Computed values

Within DFT (r2SCAN), a K$_2$DyReO$_6$(1 0 0) slab in Fm-3m (remark: may be polar) is found to have a surface energy of 1.19 J/m².